HISS + transition-state theory with r²SCAN prefactors predicts that oxygen vacancy in amorphous InGaZnO4 (cooling rate 270 K/ps) (N = 168 atoms, sample 8) (remark: a learned potential made the glass; not checked against measurements; corrected for the glass's own relaxation) has a log10 of the defect diffusion coefficient in cm²/s for charge state +2 at 100 °C of -19.1, a log10 of the defect diffusion coefficient in cm²/s for charge state +2 at 200 °C of -15.5, a log10 of the defect diffusion coefficient in cm²/s for charge state +2 at 300 °C of -13.1 and a log10 of the defect diffusion coefficient in cm²/s for charge state +2 at 400 °C of -11.5.

PBEsol on r²SCAN geometries gives one impact of a neutral 25 eV Cl atom on rearranged form of amorphous SiO2 with F (incident along the normal, on a line that passes 0.56 Å from F 1.4 Å below the top and 0.92 Å from Si 2.3 Å below the top, slab at 0 K, at the moment of the greatest force on the projectile) (remark: not checked against measurements; one trajectory, not a mean; a learned potential made the glass) a potential energy with respect to the substrate at rest and the projectile at infinite separation of 7.92 eV.